DFT results

Within r2SCAN+rVV10, the band of the O-H stretch of hydrogen-bonded OH bonded to Si (the higher in wavenumber of 2 such; one mode per cell) at the reacting site before the step (O)2Hf(NEtMe)2* + H2O → (O)2Hf(NEtMe)(OH)* + HNEtMe (earlier: Hf(NEtMe)4 binds at O-H and loses NEtMe as HNEtMe, then the grafted group loses NEtMe as HNEtMe to another O-H) on amorphous SiO2 with 4.1 OH per nm² (1.5 nm² cell) (remark: such values missed their lab check in r2SCAN+rVV10; one small patch, and a learned potential made the glass; rough for a hydrogen-bonded group) is found to have a band position with Morse anharmonic correction of 3370 1/cm.